{"compound": "Ba2SeH2", "space_group": "I4/mmm", "method": "r²SCAN+D3(BJ)", "mean electron mass [electron masses]": 0.50}
{"compound": "LiCuAl2O4", "space_group": "R-3m", "system": "(1,1) superlattice", "method": "GGA-PBEsol", "mean electron mass [electron masses]": 0.52}
{"compound": "Rb4HClBr2", "space_group": "P2/m", "method": "r²SCAN", "remark": "doubtful", "mean electron mass [electron masses]": 1.36}
{"compound": "HfTi2Os3Al6", "space_group": "Imm2", "method": "r²SCAN", "remark": "doubtful", "mean electron mass [electron masses]": 0.33}
{"compound": "Al2Ge2O7", "space_group": "C2/m", "method": "GGA-PBEsol", "mean electron mass [electron masses]": 0.34}
{"compound": "YAlPAs", "space_group": "P3m1", "method": "r²SCAN", "mean electron mass [electron masses]": 0.17}
{"compound": "Sr2CaBN3", "space_group": "P4/mmm", "method": "r²SCAN", "mean electron mass [electron masses]": 0.33}
{"compound": "Cd2AlPN4", "space_group": "Pmn21", "method": "GGA-PBEsol", "mean electron mass [electron masses]": 0.27}